We ran revTPSS on ordered ScGa0.5Al0.5O3 [Cm, No. 8] (remark: doubtful: it includes the strain energy of another functional's geometry) and found that its formation energy per atom is -2.91 eV per atom.

When a freestanding sheet of Pb3CSe [P3m1, No. 156] (2 layers) is calculated with rVV10 (remark: doubtful), the work function Φ is 3.80 eV.

We ran HSE06@PBE on the (0 1 0) γ-Y2Si2O7 surface (10.8 Å film) and found that its calculated band gap is 5.90 eV.

We ran PET-OMAD-S (machine-learned potential) on Ta2Nb5WC2N6 [I4mm] and found that its frequency of the highest optical mode at Γ in the computed cell is 648.1 cm⁻¹.

When the (0 1 0) SnS surface [Pnma, No. 62] (4.0 Å film) is calculated with r²SCAN (remark: doubtful: it includes the strain energy of another functional's geometry), the surface energy σ is 0.27 J m-2.

When tin replacing indium (SnIn) in In2PN [P-4m2, No. 115] (1 in 16) is calculated with PBE, the a-axis lattice constant is 3.896 angstrom, the lattice parameter c is 5.504 angstrom, the mean dopant-site bond length (CN = 4) is 2.346 angstrom and the change in cell volume per atom is 0.243 %.

When a neutral C interstitial in Nb5C2N3 [Cm] (30-atom cell) is calculated with r²SCAN, the maximum host-atom displacement Δr_max is 0.159 angstrom.

When vanadium replacing zirconium (next to 5 C and 1 N) in TiZrCN [P4mm, No. 99] (12.5% V) is calculated with r²SCAN, the a-axis lattice constant is 3.149 angstrom, the lattice parameter c is 8.942 angstrom, the mean dopant-site bond length (CN = 6) is 2.210 angstrom and the change in cell volume per atom is -2.307 %.